Computed values

PET-OMat-S (machine-learned potential) run on Nb2Co3Pd in C2 finished: frequency of the highest optical mode at Γ in the computed cell = 259.5 1/cm